DFT results

Within PBEsol on rescaled r²SCAN geometries, one fluorine atom introduced into the amorphous Ta36Si14N50 structure (mean across supercells, equilibrium occupancy θ = 0.5 at the most stable site, ideal F2 gas) (remark: not checked against measurements; a cell of the glass isn't fully settled; a most stable site has a host atom moved to another place, and a lower one may have been missed; a learned potential made the glass) is found to have a log10 of the gas pressure in bar (25 °C) of -119.8, a log10 of the gas pressure in bar (100 °C) of -93.9 and a log10 of the gas pressure in bar (400 °C) of -48.3.

Within harmonic transition-state theory on rev-vdW-DF2, the reaction Al(dmap)(CH3)* → Al(dmap)* + CH3* on Al/Cu-terminated θ-CuAl2(101) (dmap: 1-dimethylamino-2-propoxide) (remark: this method missed its lab check on barriers) is found to have a log10 of the forward rate constant in s⁻¹ (200 °C) of 2.1, a log10 of the forward rate constant in s⁻¹ (300 °C) of 3.9, a log10 of the forward rate constant in s⁻¹ (400 °C) of 5.1 and a log10 of the backward rate constant in s⁻¹ (300 °C, per site at unit coverages) of 5.1.